{"formula": "oxidation of the Ge-H bond of GeH(SiH3)2-H (SiGe cluster model) by H2O2(aq) with F⁻(aq)", "case": "3 more explicit waters, c(etchant) = 1 mol/L, etchant preassembled, oxidation in one step", "xc": "ωB97M-V/C-PCM//B3LYP-D4", "remark": "this method missed its lab check; B3LYP-D4 and ωB97M-V disagree, so the saddle may be misplaced; probably too high, as this functional overestimates saddles with a long O-O bond; ωB97M-V's barriers for Ge and SiGe are far above those from measured etch rates", "Gibbs energy barrier at 25 °C (largest rise from the reactants or any minimum reached first) [kJ/mol]": 169.0, "log10 of the Eyring rate per bond in s⁻¹ (25 °C, 1 mol/L of preassociated etchant)": -16.8}
{"formula": "dissociation of adsorbed SiClCH3 into adsorbed SiCH3 and Cl on the Co/Si-terminated CoSi2(110) surface", "xc": "harmonic transition-state theory on optB88-vdW//rev-vdW-DF2", "remark": "the same calculation in rev-vdW-DF2 missed its lab check on barriers", "log10 of the forward rate constant in s⁻¹ (200 °C)": 9.1, "log10 of the forward rate constant in s⁻¹ (300 °C)": 9.7, "log10 of the forward rate constant in s⁻¹ (400 °C)": 10.2, "log10 of the backward rate constant in s⁻¹ (300 °C, per site at unit coverages)": 7.6}
{"formula": "beta-trisilicon tetranitride", "case": "Ti–P defect pair (TiSi–PSi), charge 0, spin 1/2, about C1 symmetry, nucleus: N with 3 Si at 1.74 to 1.76 Å, 3.16 Å from the atom with the most spin", "xc": "HSE06 hybrid DFT", "net p spin on the atom (in its PAW sphere) [electrons]": 0.005}
{"formula": "amorphous In-Ga-Zn-O (In:Ga:Zn = 1:2:1)", "case": "Ga atom (bonded to 5 O; 3.66 Å from the defect) at an O vacancy (charge 0; the missing O was bonded to 2 In, 1 Ga and 1 Zn; nearest metals Zn at 1.7 Å, In at 2.1 Å, In at 2.1 Å, Ga at 2.5 Å and In at 3.3 Å)", "xc": "LAK on r2SCAN geometries", "remark": "such values missed their lab check; a learned potential made the glass; the sign means little, as η is near 1", "quadrupole coupling C_Q of ⁷¹Ga [MHz]": 13.5}
{"formula": "HfO2 on (001) silicon", "case": "Si atom (bonded to 2 O at 1.61 to 1.76 Å and 2 Si at 2.33 to 2.35 Å; 2.4 Å from the defect's centre; 0.5 Å into the Si from the interface) at an O vacancy with added H (charge +3; 0.5 Å into the amorphous HfO2 from the interface) in a stack", "xc": "HSE06 ΔSCF", "remark": "atoms' shifts narrowly missed their lab check; one small model of the interface; includes a wider rearrangement of the stack; atoms move off their sites; the passivant doesn't stay bonded at the defect; the frozen core made Si's shifts 12% too large in test molecules", "core-level Si 2p binding-energy shift (relative to the same atom without the defect) [eV]": 0.26}
{"formula": "gallium(III) nitride", "sg": "#186", "case": "brittle cleavage along a (10-10) sheet of Y solutes occupying Ga lattice sites, B4 structure, planar density of yttrium atoms 1.51/nm², equivalent to 1 in 4 primitive cells of the plane, zero net cell charge, atomic layers 1.84 Å apart at the cleavage plane, each half ending in Ga and N", "xc": "r2SCAN+rVV10 on r2SCAN geometries", "remark": "not checked against measurements", "change in the rigid work of separation per Y atom (from the pure crystal's) [eV]": -0.98, "peak traction (in rigid separation, estimated at r2SCAN's peak opening) [GPa]": 36.1, "relative change in the peak traction (from the pure crystal's, estimated at r2SCAN's peak opening) [%]": -6.5}
{"formula": "bare Mo(110)", "case": "band of the antisymmetric C-H stretch of CH3 bonded to N (2 modes per cell) at the reacting site after the step SiMe3(NMe2) → SiMe3* + NMe2*, 1.1 nm² cell", "xc": "r2SCAN+rVV10", "remark": "not checked against measurements; the product may have lower forms", "infrared intensity (per cell, field normal to the surface) [km/mol]": 3.2}
{"formula": "amorphous In-Ga-Zn-O (In:Ga:Zn = 2:1:2)", "case": "In atom (neighbours O at 2.03, 2.07, 2.08 and 2.11 Å; nearest metal Ga at 3.32 Å; 2.54 Å from the defect) at interstitial H (charge +1; as a hydroxyl; nearest metals In at 2.5 Å, In at 2.5 Å, In at 2.7 Å, Zn at 3.0 Å and In at 3.3 Å)", "xc": "r2SCAN meta-GGA", "remark": "such values missed their lab check, which had only other elements; a learned potential made the glass", "quadrupole coupling C_Q of ¹¹⁵In [MHz]": 223, "field-gradient asymmetry η": 0.37}
{"formula": "scandium trialuminide", "sg": "#221", "case": "isolated 1.3 nm thick (110) slab, 9 atomic layers thick, Al-terminated top and bottom, top side covered with 4.2 ordered O adatoms per nm²", "xc": "RPBE on rescaled r2SCAN geometries", "remark": "this method missed its lab check on elements' work functions", "work function (mean of the top and bottom faces) [eV]": 3.94}
{"formula": "interstitial hydrogen near the GeO2/Ge(001) heterointerface", "case": "0.1 Å into the Ge from interface 2, bonded to 1 O at charge +1, bonded to 1 O at charge -1", "xc": "TASK", "remark": "one site in one model; a metastable level in HSE06; the H stays a proton, with its electrons on the stack's own atoms; the same calculation in HSE06 missed its lab check", "transition level above valence band of Ge (+1/0) [eV]": 0.62, "transition level above valence band of Ge (0/-1) [eV]": 0.08}
{"formula": "a free-standing (001) film of 6 cation layers cut from tetragonal (P42/nmc) Hf0.5Zr0.5O2", "case": "indexed on a 3.6 × 3.6 × 5.2 Å cell, Hf and Zr in alternate planes, with 1 × (O replaced by 2 Cl) on each face per 26 Å² cell", "xc": "r2SCAN+rVV10", "remark": "not checked against measurements; the bare film is only metastable; it may have no barrier to the lower form; only metastable", "energy change from the bare film (per O replaced by 2 Cl, taking up HCl and giving off H2O, negative if favorable) [eV]": -0.487, "change in ionisation energy from the bare film (from the bulk band edge, mean of both faces) [eV]": 1.06}
{"formula": "B-tantalum(V) oxide", "case": "Ar in an interstitial position (Ar_i), each chemical potential set to the energy per atom of the pure element", "xc": "HSE06 hybrid DFT", "remark": "a lower state may be missing; the guest may have taken a host atom's site; not checked against measurements", "formation energy with Fermi level at valence band top (charge +3) [eV]": 0.07}